Relaxed structures from a DFT study of the reaction Al(CH3)2* → AlCH3* + CH3* (decomposition of an adsorbed fragment; the group's CH3 moves to a surface Al atom that is bonded to its site, and its Al atom bonds to a surface As atom that is two bonds from its site) at two bonded surface atoms (Al-CH3 and As-Al(CH3)2) on otherwise clean AlAs(110)

They can include metastable forms and reference structures, such as a clean host or a free molecule. Learned potentials proposed many of the starting structures, and made any amorphous part.

A slab (Al31As30C3H21), relaxed in r2SCAN+rVV10 with the first 24 atoms held:
85
Lattice="12.0183 0 0 0 11.331 0 0 0 27.5" pbc="T T F"
H 0 0.912 6
H 4.006 0.912 6
H 8.012 0.912 6
H 2.003 3.366 6.041
H 6.009 3.366 6.041
H 10.015 3.366 6.041
H 0 6.578 6
H 4.006 6.578 6
H 8.012 6.578 6
H 2.003 9.031 6.041
H 6.009 9.031 6.041
H 10.015 9.031 6.041
Al 0 0 7.29
Al 4.006 0 7.29
Al 8.012 0 7.29
As 2.003 4.249 7.29
As 6.009 4.249 7.29
As 10.015 4.249 7.29
Al 0 5.665 7.29
Al 4.006 5.665 7.29
Al 8.012 5.665 7.29
As 2.003 9.915 7.29
As 6.009 9.915 7.29
As 10.015 9.915 7.29
As -0.001 1.344 9.318
As 4.008 1.344 9.318
As 8.012 1.347 9.316
Al 2.004 2.755 9.252
Al 6.009 2.765 9.27
Al 10.014 2.762 9.268
As 0 7.019 9.315
As 4.008 7.004 9.328
As 8.01 7.012 9.317
Al 2.012 8.424 9.269
Al 6.004 8.424 9.266
Al 10.011 8.425 9.264
As 2.007 4.193 11.25
As 6.009 4.165 11.294
As 10.011 4.168 11.296
Al 4.023 5.61 11.337
Al 8.005 5.598 11.3
Al 12.01 5.6 11.291
As 2.005 9.809 11.309
As 6.012 9.811 11.301
As 10.01 9.81 11.3
Al 4.011 11.236 11.284
Al 8.01 11.246 11.285
Al 12.016 11.229 11.278
Al 2.015 2.753 13.229
As 4.026 1.363 13.274
As 7.997 1.368 13.273
As 12.012 1.36 13.263
As 0.013 7.032 13.311
As 8.001 7.023 13.316
Al 6.008 2.829 13.384
Al 10.002 2.778 13.353
As 4.009 6.969 13.366
Al 2.052 8.443 13.399
Al 5.974 8.437 13.383
Al 10.007 8.442 13.382
Al 11.895 5.173 14.836
Al 8.008 10.862 14.832
Al 7.967 5.16 14.863
Al 4.021 10.879 14.871
Al 12.001 10.876 14.858
As 2.027 4.142 15.276
Al 4.149 5.567 15.416
As 6.019 3.976 15.521
As 9.965 3.97 15.519
As 1.998 9.727 15.513
As 6.016 9.694 15.51
As 10.008 9.688 15.506
H 11.398 1.461 16.601
H 4.464 1.556 16.649
Al 1.917 2.144 16.66
C 3.952 6.568 17.085
H 3.038 7.167 17.105
H 4.793 7.251 17.237
C 0.212 1.451 17.313
C 3.623 1.492 17.348
H 0.308 0.454 17.752
H 3.555 0.478 17.752
H 3.926 5.879 17.935
H 11.89 2.12 18.115
H 3.925 2.145 18.178

A slab (Al31As30C3H21), relaxed in r2SCAN+rVV10 with the first 24 atoms held:
85
Lattice="12.0183 0 0 0 11.331 0 0 0 27.5" pbc="T T F"
H 0 0.912 6
H 4.006 0.912 6
H 8.012 0.912 6
H 2.003 3.366 6.041
H 6.009 3.366 6.041
H 10.015 3.366 6.041
H 0 6.578 6
H 4.006 6.578 6
H 8.012 6.578 6
H 2.003 9.031 6.041
H 6.009 9.031 6.041
H 10.015 9.031 6.041
Al 0 0 7.29
Al 4.006 0 7.29
Al 8.012 0 7.29
As 2.003 4.249 7.29
As 6.009 4.249 7.29
As 10.015 4.249 7.29
Al 0 5.665 7.29
Al 4.006 5.665 7.29
Al 8.012 5.665 7.29
As 2.003 9.915 7.29
As 6.009 9.915 7.29
As 10.015 9.915 7.29
Al 10.009 2.749 9.245
Al 2.011 2.751 9.25
As 0 1.336 9.34
As 4.017 1.343 9.315
As 8.002 1.341 9.316
Al 6.009 2.77 9.27
As 0.002 7.022 9.308
As 4.009 7.003 9.334
As 8.007 7.015 9.324
Al 2.011 8.424 9.265
Al 6.001 8.427 9.269
Al 10.014 8.422 9.263
As 2.006 4.2 11.223
As 10.019 4.204 11.218
As 6.006 4.166 11.298
Al 0.008 5.624 11.302
Al 4.019 5.609 11.349
Al 7.996 5.599 11.312
As 2.033 9.812 11.307
As 6.007 9.775 11.332
As 9.984 9.804 11.308
Al 4.027 11.244 11.286
Al 7.989 11.238 11.285
Al 12.017 11.171 11.27
Al 2.021 2.837 13.242
Al 9.998 2.809 13.213
As 0.003 1.378 13.292
As 3.998 1.381 13.265
As 8.007 1.38 13.259
As 0.019 7.06 13.266
Al 5.996 2.806 13.372
As 3.984 6.904 13.42
As 8.024 6.954 13.383
Al 2.044 8.429 13.386
Al 5.968 8.368 13.422
Al 10.027 8.429 13.389
Al 4.013 10.873 14.825
Al 8.004 10.864 14.81
Al 7.898 5.074 14.941
Al 12.012 10.878 14.951
As 1.901 4.065 15.325
As 10.119 4.109 15.296
Al 0.024 5.712 15.294
Al 4.085 5.467 15.493
As 2.023 9.71 15.495
As 6.01 9.705 15.497
As 9.989 9.694 15.497
As 5.97 3.862 15.569
Al 0.01 2.584 15.723
C 11.954 6.645 17.011
C 3.933 6.519 17.127
H 10.98 7.123 17.149
H 3.06 7.175 17.12
H 0.696 7.425 17.097
C 11.92 1.252 17.167
H 0.728 0.551 17.31
H 10.969 0.731 17.29
H 4.817 7.151 17.256
H 0.085 5.942 17.836
H 11.995 1.949 18.015
H 3.859 5.861 17.998

A slab (Al31As30C3H21), relaxed in r2SCAN+rVV10 with the first 24 atoms held:
85
Lattice="12.0183 0 0 0 11.331 0 0 0 27.5" pbc="T T F"
H 0 0.912 6
H 4.006 0.912 6
H 8.012 0.912 6
H 2.003 3.366 6.041
H 6.009 3.366 6.041
H 10.015 3.366 6.041
H 0 6.578 6
H 4.006 6.578 6
H 8.012 6.578 6
H 2.003 9.031 6.041
H 6.009 9.031 6.041
H 10.015 9.031 6.041
Al 0 0 7.29
Al 4.006 0 7.29
Al 8.012 0 7.29
As 2.003 4.249 7.29
As 6.009 4.249 7.29
As 10.015 4.249 7.29
Al 0 5.665 7.29
Al 4.006 5.665 7.29
Al 8.012 5.665 7.29
As 2.003 9.915 7.29
As 6.009 9.915 7.29
As 10.015 9.915 7.29
As 4.006 1.35 9.312
As 8.021 1.354 9.312
As 12.01 1.355 9.313
Al 1.999 2.764 9.267
Al 6.013 2.76 9.262
Al 10.017 2.775 9.272
As 4.003 7.017 9.307
As 8.018 7.004 9.327
As 12.015 6.989 9.34
Al 1.985 8.418 9.26
Al 6.017 8.417 9.258
Al 10.024 8.421 9.27
As 2.001 4.161 11.297
As 6.009 4.168 11.287
As 10.02 4.158 11.311
Al 4 5.588 11.275
Al 8.025 5.583 11.312
As 1.972 9.838 11.272
As 6.038 9.834 11.271
As 10.017 9.8 11.314
Al 4.005 11.216 11.254
Al 8.036 11.258 11.281
Al 11.995 11.264 11.285
Al 12.015 5.595 11.357
As 3.992 7.17 13.159
As 4.003 1.303 13.261
As 8.026 1.368 13.285
As 12.007 1.369 13.297
Al 2.026 2.733 13.315
Al 5.982 2.718 13.288
As 8.015 6.998 13.341
Al 1.92 8.478 13.347
Al 6.045 8.483 13.348
Al 10.019 2.826 13.408
As 0.009 6.942 13.395
Al 10.057 8.406 13.394
Al 4.009 10.804 14.822
Al 8.025 10.849 14.832
Al 12.007 10.851 14.846
Al 3.975 5.604 14.93
Al 8.088 5.177 14.955
As 2.071 4.097 15.315
As 5.906 4.103 15.309
Al 11.983 5.537 15.478
As 1.997 9.684 15.507
As 6.024 9.672 15.508
As 10.012 9.678 15.515
As 10.039 3.969 15.561
H 3.893 7.119 16.445
Al 3.948 4.107 16.969
C 3.984 6.202 17.06
C 0.061 6.58 17.133
H 0.893 7.288 17.134
H 11.165 7.16 17.285
H 4.897 6.383 17.635
H 3.11 6.3 17.716
H 0.176 5.91 17.992
H 4.049 2.136 18.569
C 4.041 3.222 18.687
H 4.947 3.503 19.229
H 3.179 3.48 19.307

A slab (Al31As30C3H21), relaxed in r2SCAN+rVV10 with the first 24 atoms held:
85
Lattice="12.0183 0 0 0 11.331 0 0 0 27.5" pbc="T T F"
H 0 0.912 6
H 4.006 0.912 6
H 8.012 0.912 6
H 2.003 3.366 6.041
H 6.009 3.366 6.041
H 10.015 3.366 6.041
H 0 6.578 6
H 4.006 6.578 6
H 8.012 6.578 6
H 2.003 9.031 6.041
H 6.009 9.031 6.041
H 10.015 9.031 6.041
Al 0 0 7.29
Al 4.006 0 7.29
Al 8.012 0 7.29
As 2.003 4.249 7.29
As 6.009 4.249 7.29
As 10.015 4.249 7.29
Al 0 5.665 7.29
Al 4.006 5.665 7.29
Al 8.012 5.665 7.29
As 2.003 9.915 7.29
As 6.009 9.915 7.29
As 10.015 9.915 7.29
As 4.006 1.35 9.312
As 8.021 1.354 9.312
As 12.01 1.355 9.313
Al 1.999 2.764 9.267
Al 6.013 2.76 9.262
Al 10.017 2.775 9.272
As 4.003 7.017 9.307
As 8.018 7.004 9.327
As 12.016 6.989 9.34
Al 1.985 8.418 9.26
Al 6.018 8.417 9.258
Al 10.024 8.421 9.27
As 2.001 4.162 11.297
As 6.009 4.168 11.287
As 10.02 4.158 11.311
Al 4 5.589 11.276
Al 8.024 5.584 11.312
As 1.971 9.837 11.273
As 6.037 9.834 11.271
As 10.017 9.8 11.314
Al 4.004 11.216 11.254
Al 8.035 11.257 11.281
Al 11.995 11.264 11.285
Al 12.014 5.595 11.357
As 3.992 7.17 13.161
As 4.003 1.304 13.261
As 8.027 1.367 13.284
As 12.007 1.369 13.296
Al 2.026 2.733 13.315
Al 5.983 2.717 13.287
As 8.015 6.998 13.342
Al 1.921 8.478 13.349
Al 6.045 8.483 13.349
Al 10.019 2.827 13.408
As 0.009 6.941 13.395
Al 10.058 8.407 13.395
Al 4.01 10.806 14.823
Al 8.024 10.85 14.831
Al 12.007 10.851 14.846
Al 3.974 5.601 14.93
Al 8.087 5.177 14.956
As 2.071 4.097 15.317
As 5.906 4.1 15.308
Al 11.981 5.537 15.479
As 1.997 9.686 15.507
As 6.024 9.673 15.509
As 10.011 9.679 15.515
As 10.038 3.968 15.561
H 3.858 7.11 16.446
Al 3.951 4.104 16.969
C 3.991 6.197 17.061
C 0.056 6.581 17.131
H 0.882 7.298 17.128
H 11.155 7.153 17.286
H 4.917 6.398 17.607
H 3.137 6.284 17.744
H 0.18 5.915 17.991
H 4.044 2.135 18.58
C 4.034 3.222 18.69
H 4.935 3.508 19.237
H 3.166 3.483 19.301
